Computed values

## Sc<sub>6</sub>MgZr (P4/mmm)
DFT (r2SCAN) results
mean atomic volume: 24.5 Å3/atom